Simulation summary

When an O atom (bonded to 1 In and 2 Ga at 1.80 to 2.08 Å) in underdense amorphous InGaZnO4 of density 5.53 g/cm³ (non-defective cell, melt-quench realization 7) is calculated with DFT-r2SCAN (remark: such values missed their lab check; a learned potential made the glass), the quadrupole coupling C_Q of ¹⁷O is 5.37 MHz and the field-gradient asymmetry η is 0.19.
When an O atom (bonded to 3 In and 1 Zn; 3.16 Å from the defect) at interstitial H (charge +1; as a hydroxyl; nearest metals Zn at 2.4 Å, In at 2.5 Å, Zn at 2.6 Å, In at 2.7 Å and Zn at 2.7 Å) in amorphous InZnO_x (In/Zn = 1/1) is calculated with HSE06 on r2SCAN geometries (remark: such values missed their lab check; a learned potential made the glass; includes a lasting rearrangement of the glass), the quadrupole coupling C_Q of ¹⁷O is 1.95 MHz.
We ran LAK on r2SCAN geometries on an O atom (bonded to 2 Ga and 2 Zn; 3.24 Å from the defect) at interstitial H (charge +1; as a hydroxyl; nearest metals Zn at 2.4 Å, Ga at 2.5 Å, Zn at 2.7 Å, Zn at 2.7 Å and Zn at 2.7 Å) in non-crystalline In–Ga–Zn oxide with [In]:[Ga]:[Zn] = 1:1:4 (remark: such values missed their lab check; a learned potential made the glass; includes a lasting rearrangement of the glass) and found that its quadrupole coupling C_Q of ¹⁷O is 3.73 MHz.
When an O atom (bonded to 2 In and 1 Zn; 3.26 Å from the defect) at an O vacancy holding two H (charge 0; as two H on metals; the missing O was bonded to 4 In; nearest metals In at 1.9 Å, In at 2.4 Å, In at 2.6 Å, In at 3.5 Å and In at 3.6 Å) in non-crystalline In–Ga–Zn oxide with [In]:[Ga]:[Zn] = 2:1:1 is calculated with LAK on r2SCAN geometries (remark: such values missed their lab check; a learned potential made the glass; includes a lasting rearrangement of the glass), the quadrupole coupling C_Q of ¹⁷O is -3.72 MHz.
We ran LAK on r2SCAN geometries on an O atom (bonded to 1 Ga and 2 Zn; 4.00 Å from the defect) at an O vacancy (charge +2; the missing O was bonded to 3 In; nearest metals In at 2.2 Å, In at 2.9 Å, In at 3.0 Å, Zn at 3.1 Å and Ga at 3.6 Å) in amorphous In-Ga-Zn oxide (In:Ga:Zn = 2:1:2) (remark: such values missed their lab check; a learned potential made the glass) and found that its quadrupole coupling C_Q of ¹⁷O is 4.55 MHz.
We ran HSE06 on r2SCAN geometries on an O atom (bonded to 1 In, 1 Ga and 1 Zn at 1.82 to 2.17 Å) in amorphous In-Ga-Zn oxide (In:Ga:Zn = 1:3:2) (defect-free, quenched sample 2) (remark: such values missed their lab check; a learned potential made the glass) and found that its quadrupole coupling C_Q of ¹⁷O is 5.19 MHz.
When an O atom (bonded to 3 In and 1 Zn; 3.77 Å from the defect) at interstitial H (charge -1; as a hydroxyl; nearest metals In at 2.6 Å, In at 2.6 Å, Zn at 2.7 Å, In at 2.8 Å and In at 2.8 Å) in amorphous In-Ga-Zn oxide (In:Ga:Zn = 4:1:1) is calculated with HSE06 on r2SCAN geometries (remark: such values missed their lab check; a learned potential made the glass; metals trap two of the electrons, and in HSE06 such forms are almost never as stable as charge +1), the quadrupole coupling C_Q of ¹⁷O is 2.86 MHz.
When an O atom (bonded to 2 In and 1 Ga at 1.91 to 2.15 Å) in non-crystalline In–Ga–Zn oxide with [In]:[Ga]:[Zn] = 5:1:3 (non-defective cell, melt-quench realization 3) is calculated with r2SCAN with semicore states (remark: such values missed their lab check; a learned potential made the glass), the quadrupole coupling C_Q of ¹⁷O is 5.33 MHz.
When an O atom (bonded to 2 In and 1 Ga; 2.63 Å from the defect) at interstitial H (charge -1; as H on metal; nearest metals Ga at 1.5 Å, Ga at 2.6 Å, Ga at 2.9 Å, In at 2.9 Å and In at 3.3 Å) in amorphous InGaO_x (In/Ga = 2/1) is calculated with LAK on r2SCAN geometries (remark: such values missed their lab check; a learned potential made the glass; usually not the lowest form at this charge; includes a lasting rearrangement of the glass), the quadrupole coupling C_Q of ¹⁷O is 2.93 MHz.
We ran HSE06 on r2SCAN geometries on an O atom (bonded to 4 Ga; 3.12 Å from the defect) at interstitial H (charge +1; as a hydroxyl; nearest metals Ga at 2.4 Å, Ga at 2.5 Å, Ga at 2.6 Å, Ga at 2.6 Å and In at 2.7 Å) in non-crystalline In–Ga–Zn oxide with [In]:[Ga]:[Zn] = 1:4:1 (remark: such values missed their lab check; a learned potential made the glass) and found that its quadrupole coupling C_Q of ¹⁷O is -2.34 MHz.
We ran r2SCAN with semicore states on an O atom (bonded to 1 In and 2 Ga at 1.88 to 2.12 Å) in non-crystalline In–Ga–Zn oxide with [In]:[Ga]:[Zn] = 2:2:1 (non-defective cell, melt-quench realization 7) (remark: such values missed their lab check; a learned potential made the glass) and found that its quadrupole coupling C_Q of ¹⁷O is 5.27 MHz.
We ran HSE06 on r2SCAN geometries on an O atom (bonded to 3 Ga; to 4 Ga without the defect; 3.66 Å from the defect) at an O vacancy (charge +2; the missing O was bonded to 2 Ga; nearest metals Ga at 2.4 Å, Ga at 2.7 Å, Ga at 3.0 Å, Ga at 3.3 Å and Ga at 3.5 Å) in amorphous Ga2O3 (remark: such values missed their lab check; a learned potential made the glass) and found that its quadrupole coupling C_Q of ¹⁷O is 5.32 MHz.
We ran HSE06 on r2SCAN geometries on an O atom (bonded to 1 In and 2 Ga at 1.83 to 2.12 Å) in amorphous InGaO_x (In/Ga = 1/5) (non-defective cell, melt-quench realization 2) (remark: such values missed their lab check; a learned potential made the glass) and found that its quadrupole coupling C_Q of ¹⁷O is 6.55 MHz.
When an O atom (bonded to 1 In, 1 Ga and 1 Zn; 3.20 Å from the defect) at interstitial H (charge +1; as a hydroxyl; nearest metals Zn at 2.4 Å, Zn at 2.5 Å, Zn at 2.6 Å, In at 2.8 Å and In at 3.6 Å) in non-crystalline In–Ga–Zn oxide with [In]:[Ga]:[Zn] = 4:2:3 is calculated with DFT-r2SCAN (remark: such values missed their lab check; a learned potential made the glass; includes a lasting rearrangement of the glass), the quadrupole coupling C_Q of ¹⁷O is 3.58 MHz and the field-gradient asymmetry η is 0.45.
When an O atom (bonded to 2 In and 1 Zn at 1.92 to 2.10 Å) in amorphous In-Ga-Zn oxide (In:Ga:Zn = 3:1:2) (defect-free, quenched sample 1) is calculated with HSE06 on r2SCAN geometries (remark: such values missed their lab check; a learned potential made the glass), the quadrupole coupling C_Q of ¹⁷O is 4.39 MHz.
We ran DFT-r2SCAN on an O atom (bonded to 1 Ga and 2 Zn; 2.84 Å from the defect) at an O vacancy (charge 0; the missing O was bonded to 3 Ga; nearest metals Ga at 1.5 Å, Ga at 1.7 Å, Ga at 2.6 Å, Ga at 3.4 Å and Zn at 3.4 Å) in amorphous In-Ga-Zn oxide (In:Ga:Zn = 1:2:1) (remark: such values missed their lab check; a learned potential made the glass; the sign means little, as η is near 1) and found that its quadrupole coupling C_Q of ¹⁷O is 4.44 MHz and its field-gradient asymmetry η is 0.91.
We ran LAK on r2SCAN geometries on an O atom (bonded to 4 In; to 3 In without the defect; 2.77 Å from the defect) at an O vacancy (charge +2; the missing O was bonded to 4 In; nearest metals In at 2.2 Å, In at 2.3 Å, In at 2.3 Å, In at 2.7 Å and In at 3.6 Å) in amorphous In2O3 (remark: such values missed their lab check; a learned potential made the glass; includes a lasting rearrangement of the glass) and found that its quadrupole coupling C_Q of ¹⁷O is -1.13 MHz.